When monoclinic ZnHg₃S₂Se₂ [C2, no. 5] is calculated with DFT-r2SCAN (remark: doubtful: the gap is so narrow that the bands may be inverted), the average electron effective mass is 0.03 m₀.
When a neutral Si-on-N antisite (Si(N)) (next to 1 Ge) in rhombohedral Sn₃GeSi₂N₈ [R3m, no. 160] (28-atom simulation cell, with respect to the elemental phases) is calculated with r2SCAN+rVV10, the formation enthalpy is 7.61 eV.
When Sn on the Pb site (Sn(Pb)) in orthorhombic YCuPbS₃ [Pnma, no. 62] (1 of 8 replaced) is calculated with DFT-r2SCAN, the energy of substitution is 0.68 eV.
When La on the Y site (La(Y)) in hexagonal Y₂CuGeBi [P6₃/mmc, no. 194] (1 of 12 replaced) is calculated with DFT-r2SCAN, the a is 4.282 Å, the cell length c is 15.20 Å, the mean distance between the dopant and its 9 nearest neighbours is 3.186 Å and the relative change in volume per atom is 1.323 %.
We ran r2SCAN+D3(BJ) on vanadium on the Zr site in 1T-ZrTe₂ [P-3m1, no. 164] (1 of 9 replaced) and found that its energy of substitution is 2.14 eV.
When tetragonal PtGaSi [P4/nmm, no. 129] is calculated with HISS, the mean density of states in a window of roughly ±0.2 eV centred on EF is 0.299 states/eV per atom.
We ran DFT-PBEsol on As on the Te site (As(Te)) (site 2 of 5) in monoclinic ordered Cd₀.₆Hg₀.₄Te [Cm, no. 8] (1 of 15 replaced) (remark: doubtful) and found that its energy of substitution is 1.12 eV.
We ran DFT-r2SCAN on La on the Ca site (La(Ca)) in tetragonal CaPd₄P₂ [P4₂/mnm, no. 136] (La doping level: 12.5%) and found that its mean density of states in a window of roughly ±0.4 eV centred on EF is 0.508 states/eV per atom.
When Cd substituting for Zn in SrZnGa [P63/mmc] (1 in 8) is calculated with DFT-PBEsol, the mean distance between the dopant and its 3 nearest neighbours is 2.719 Å and the relative change in volume per atom is 1.229 %.
We ran DFT-HSE06 on the (101) facet of tetragonal Fe₅PtPd₄ [P4/mmm, no. 123] (10.6 Å slab) (remark: doubtful: the k-mesh, or the interpolation on it, may be too coarse) and found that its workfunction is 4.26 eV.
We ran EAM (force field) on rhombohedral PtAgCu₅Al [R3m, no. 160] and found that its min. optical phonon freq. at Γ (imag. as negative) is 70.43 cm-1.
We ran r2SCAN+SOC on the (110) surface of HfTiSi4 [Pmma] (7.6 Å film) and found that its mean density of states in a window of roughly ±0.2 eV centred on EF is 0.377 states/eV per atom.
When orthorhombic KNaPdAs₂ [Cmcm, no. 63] is calculated with GW (G0W0@r2SCAN), the calculated energy gap is 0.95 eV.
We ran DFT-HSE06 on tetragonal PbClI [P4/nmm, no. 129] and found that its ΔEf is -0.98 eV per atom.
When ZrTiCoPd [P4mm] is calculated with EAM (force field) (remark: doubtful: it relaxed to a cell whose proportions differ from the given one's by over 8%), the C44 is 77.83 GPa, the Hill-averaged Poisson ratio is 0.385, the aggregate compressional wave velocity VP is 5.037 km s⁻¹, the isotropic aggregate VS is 2.178 km s⁻¹ and the Debye characteristic temperature from elastic data is 286.8 K.
When Al substituting for Mo in scheelite-type SrMoO4 [I41/a] (1 in 4) is calculated with BEEF-vdW, the energy of substitution is 4.98 eV.
When the (100) facet of tetragonal NaAgIn₂Te₄ [I-42m, no. 121] (12.8 Å slab) is calculated with DFT-HSE06, the calculated energy gap is 1.21 eV.
When Bi on the Te site (Bi(Te)) in orthorhombic AgGaSTe [I2₁2₁2₁, no. 24] (1 of 8 replaced) is calculated with mBEEF, the calculated width of the largest electronic gap close to EF is 0.381 eV and the calculated E_gap (HOMO-LUMO) is 0.000 eV.
When the (001) surface of CdTe [Pmmn] (13.8 Å film) is calculated with DFT-PBEsol, the workfunction is 4.41 eV. Experiment gives CdTe (F-43m) a work function of 5.7 eV (p-type, approximate value).
We ran DFT (LDA) on the (001) facet of orthorhombic IrCo₆Ni₅ [Immm, no. 71] (10.4 Å slab) and found that its mean density of states in a window of roughly ±0.2 eV centred on EF is 1.574 states/eV per atom, its spin polarisation of the electronic states near the Fermi level is -55.64 % and its max. atomic spin moment ms is 1.872 Bohr magnetons.
We ran AM05 on Sc2MnRh3 [P-3m1] and found that its net spin moment is 0.75 μB/atom.
We ran HSEsol+SOC on a film, in (100) orientation, of Rh₂CoSe₆ (approximately 9 Å thick, indexed in the ordered unit cell, with S on the outermost Se sites) and found that its workfunction is 5.46 eV.
We ran MACE-MPA-0 (machine-learned potential) on the (010) facet of orthorhombic TiFeSi [Pnma, no. 62] (5.8 Å slab) and found that its surface energy σ is 2.52 J/m2.
We ran DFT-PBEsol on tetragonal Nb₈Ru [I4/mmm, no. 139] and found that its C33 is 311.7 GPa, its C44 is 47.08 GPa, its Hill-averaged Poisson ratio is 0.367, its aggregate compressional wave velocity VP is 5.513 km s⁻¹, its isotropic aggregate VS is 2.526 km s⁻¹ and its Debye characteristic temperature from elastic data is 329.9 K.
We ran DFT-r2SCAN on a neutral Zn vacancy (site 3 of 3) in Mg2CdZn3O6 [Pm] (24-atom cell) and found that its calculated width of the largest electronic gap close to EF is 1.366 eV and its calculated E_gap (HOMO-LUMO) is 0.000 eV.
We ran PBEsol+SOC on double perovskite Sr₂FeMoO₆ [I4/m, no. 87] and found that its mean density of states in a window of roughly ±0.2 eV centred on EF is 0.181 states/eV per atom, its max. atomic spin moment ms is 3.693 Bohr magnetons and its maximum absolute m_orb over all atomic sites is 0.048 Bohr magnetons.
We ran DFT-PBEsol on a neutral C interstitial in TaNbW6 [Cmmm] (32-atom cell, from the pure elements) and found that its formation enthalpy is 1.16 eV.
When Zr2Ir3Ni3 [Pmmm] is calculated with HISS, the mean density of states in a window of roughly ±0.4 eV centred on EF is 0.498 states/eV per atom.
When Na on the Ca site (Na(Ca)) (next to 8 Ge and 4 Pt) in hexagonal Ca₂PtGe₃ [P6/mmm, no. 191] (1 of 8 replaced) is calculated with PET-OMAD-S (machine-learned potential), the energy of substitution is 1.73 eV.
We ran DFT-r2SCAN on Hg on the Zn site (Hg(Zn)) (site 1 of 4) in orthorhombic BeZn₇Te₈ [Amm2, no. 38] (1 of 14 replaced) and found that its a is 8.609 Å, its cell parameter along the b axis is 8.608 Å, its cell length c is 12.16 Å, its mean distance between the dopant and its 4 nearest neighbours is 2.792 Å and its relative change in volume per atom is 1.406 %.
We ran PBEsol+DMFT on Fe on the Pd site (Fe(Pd)) in trigonal Pd₂In₃ [P-3m1, no. 164] (1 of 12 replaced) and found that its maximum dynamically screened moment of a d shell in the paramagnetic state is 2.313 Bohr magnetons and its max. instantaneous d moment is 2.608 Bohr magnetons.
We ran DFT (LDA) on a sheet of In3GaTe2Se2 [Pm] (1 layer) and found that its calculated direct band gap is 1.143 eV.